DFT results

trigonal BePbSSe (P3m1) was studied in DFT-LDA, where its atomic volume equals 23 Å3/atom.
Within GW (G0W0@PBEsol), ε-iron monosilicide (P213) (-0.8% (001) biaxial strain) is found to have a calculated E_g of 0.2 eV. When unstrained FeSi (B20, P213) is measured, the band gap is 0.05 eV (at low temperature, approximate).
Within LAK, Hf4CN2 (I-4m2) (-2.4% biaxial strain in the (100) plane) is found to have a calculated E_g of 0.0 eV.
Within PET-OMat-S (machine-learned potential), rhombohedral AlBGa2Sb4 (R3m) is found to have an arithmetic mean of the Voigt and Reuss shear moduli of 30.21 GPa, a Young's modulus (Voigt–Reuss–Hill average) of 76.08 GPa, an elastic constant C11 of 92.98 GPa, an elastic constant C12 of 31.96 GPa, an elastic constant C13 of 28.29 GPa and an elastic constant C33 of 112.2 GPa.
hexagonal Co6NbTa (P-6m2) (under uniaxial strain of -2.4% in the [0001] direction) was studied in r²SCAN, where its D(E) averaged from about 0.2 eV below to about 0.2 eV above E_F equals 0.854 states/eV per atom, its energy difference ΔE with respect to the unstrained lattice equals 9.034 meV/atom and its σ (uniaxial, tension positive) equals -10.38 GPa.
Within GGA-PBEsol, rock-salt CrN (Fm-3m) (remark: not the ground state) is found to have a magnetic moment of 0.9 μ_B/atom.
orthorhombic AsGaIn2Sb2 (Imm2) (+3.6% (010) biaxial strain) was studied in HSE, where its calculated E_g equals 0.0 eV.
Ca3Cl3P perovskite (applied [110]–[001] shear of +2.4%) was studied in GGA-PBEsol, where its low-frequency dielectric constant equals 10.
Within r²SCAN, trigonal Ag2Au3Pd4Sn3 (P-3m1) (-1.2% (11-20) biaxial strain) is found to have a cell length a of 4.605 Å, a c of 11.28 Å, a ρ of 12.56 g/cm3, a mean NN distance of 2.746 Å, a shortest Ag–neighbor distance in the first coordination shell of 2.780 Å and a maximum first-shell Ag–neighbour separation r_max of 3.343 Å.
Within PBE0@PBE, trigonal GaInSSe (P3m1) (-2.4% (0001) biaxial strain) is found to have a calculated E_g of 2.4 eV.
Within MACE-MPA-0 (machine-learned potential), WC-type tantalum monocarbide is found to have a bulk modulus B of 301 GPa. Experiment gives TaC (rock salt, Fm-3m) a bulk modulus of 283 GPa (single crystal, from measured single-crystal elastic constants).
A 2D form of GeSe2Sn (biaxially strained in plane by +3%) was studied in rev-vdW-DF2, where its mean NN distance equals 2.630 Å, its vertical height h between the lowest and highest atoms equals 8.340 Å, its shortest Sn–neighbor distance in the first coordination shell equals 2.745 Å and its maximum first-shell Sn–neighbour separation r_max equals 2.828 Å.
Within PBE0, Al4P2BiSb (Pmm2) (+1.2% uniaxial strain along [010]) is found to have a calculated E_g of 1.5 eV.
Within GGA-PBEsol, Sn2GeTe3 (P-3m1) (+1% uniaxial strain along [0001]) (remark: doubtful) is found to have an energy difference ΔE with respect to the unstrained lattice of 0.387 meV/atom.
Within GW (G0W0@PBE), LiCaP (P-62m) (-1% biaxial strain in the (0001) plane) is found to have a calculated E_g of 2.5 eV.
GdNi2Ga2Al (P6/mmm) was studied in PBE+U, where its magnetic moment equals 0.4 μ_B/atom.
orthorhombic BaNbO6SrZr (Pmmm) was studied in GGA-PBE (remark: doubtful: it includes the strain energy of another functional's geometry), where its heat of formation equals -3.0 eV/atom.
orthorhombic GaSb3SeTe5 (Imm2) (under uniaxial strain of +1% in the [010] direction) was studied in CHGNet 0.3.0 (machine-learned potential), where its atomic volume equals 31 Å3/atom.
tetragonal CdInSeTe (P4/mmm) (under uniaxial strain of +4.5% in the [110] direction) was studied in PBE+rVV10L, where its calculated E_g equals 0.0 eV.
orthorhombic BaO6SrTa2 (Amm2) (under 8 GPa pressure) was studied in GGA-PBE, where its maximum first-shell O–neighbour separation r_max equals 2.093 Å and its volumetric strain equals -4.902 %.
orthorhombic Hf2Si6Ti (C222) was studied in PET-OMat-S (machine-learned potential) (remark: without LO-TO splitting), where its top zone-centre optical mode equals 359 1/cm.
Within PET-OMAD-S (machine-learned potential), trigonal CdMgO3Zn (P3m1) (under uniaxial strain of +3% in the [0001] direction) (remark: without LO-TO splitting) is found to have a top zone-centre optical mode of 569 1/cm.
Within PBE+D3(BJ), monoclinic AlB7N8 (Cm) (under 2 GPa pressure) (remark: doubtful) is found to have an orientationally averaged effective hole mass (harmonic average) of 1.096 m_0.
Within GGA-PBE, tetragonal CaO2SeTi (P4/mmm) is found to have a CBM effective mass of 0.45 m_0.